Computed values

In the lab, SiO2 (amorphous) shows an ionisation energy of 9.4 eV. Calculations on the (010) surface plane of SiO₂ (space group Pna2₁, No. 33) (14.1 Å film) with DFT-PBE yield an ionisation energy of 8.10 eV.

With PBE+D3(BJ), we obtain for ordered Ga₀.₅Al₀.₅Sb₀.₇₅P₀.₂₅ (space group P3m1, No. 156) a calculated E_g of 0.00 eV.

Calculations on S substituting for N in Hf3CN2 (space group P-3m1) (1 in 8) with DFT-PBE (remark: doubtful: it includes the strain energy of another functional's geometry) yield a substitutional energy of 2.50 eV.

Calculations on neutral Geᵢ in Ga₃TlGe₄Te₄ (space group P1, No. 1) (24-atom cell) with r2SCAN+rVV10 yield a calculated largest gap near E_F of 0.243 eV and a calculated ε(lowest unoccupied) − ε(highest occupied) of 0.000 eV.

With PET-MAD-S 1.6 (machine-learned potential), we obtain for Cl_{Se} in Cu₃SSe₂ (space group Cmcm, No. 63) (1 in 12) a substitutional energy of 0.02 eV.

With PBE+D3(BJ), we obtain for ordered BiSbSe₁.₅Te₁.₅ (space group Cm, No. 8) (remark: doubtful: the gap is so narrow that the bands may be inverted) an electron effective mass of 0.15 m₀.

With TPSS, we obtain for a sheet of r-BN (space group R3m) (2 layers) (remark: doubtful) an ionisation energy of 5.70 eV.

Calculations on the (112̄0) surface plane of SnMgN₂ (space group R3m, No. 160) (3.4 Å film) with r2SCAN+rVV10 yield an electron affinity of 4.10 eV.

Calculations on HfSnSiO₆ (space group P2, No. 3) with DFT-PBEsol yield a mean interatomic distance between silicon and its 4 nearest neighbouring atoms of 1.626 Å and a mean interatomic distance between hafnium and its 4 nearest neighbouring atoms of 1.930 Å.

With DFT-PBEsol, we obtain for HfSnO4 (space group Cmmm) a formation energy of -2.63 eV/atom.

Experimentally, Gd2O3 (Ia-3) has a band gap of 5.2 eV. Calculations on hexagonal Gd2O3 (space group P-3m1) with DFT-PBEsol yield a calculated E_g of 3.00 eV.

Calculations on the (010) surface plane of Al₂GaSb₃ (space group Imm2, No. 44) (13.0 Å film) with DFT-PBEsol yield an ionisation energy of 4.72 eV.